DFT results

Compound; System; Theory; Remark; Result
fluorinated In2O3(111) surface of the bixbyite phase at a F coverage of 3.4 nm⁻²; reaction In* + 3 F* + N2H4(g) → In vacancy + InF3(N2H4)(g) at a top In atom (originally bonded to 3 O and 3 F), lateral cell area of 1.78 nm²; r²SCAN+rVV10; not checked against measurements; overall reaction energy, normalized per atom removed 5.02 eV
shorted FeCAP made of (001)-oriented Pca21 Hf0.5Zr0.5O2 and Mo(110) electrodes; 8 cation planes thick, ordered alloy, bcc Mo strained to fit the film, single domain, polarization counted from cubic fluorite, with Ge in place of all the outermost cations at its top interface, polarized toward the top interface; PBEsol on r²SCAN+rVV10 geometries; "not checked against measurements; an interface reacted"; out-of-plane electric field in the film (negative when opposite to the polarization) -2.3 MV/cm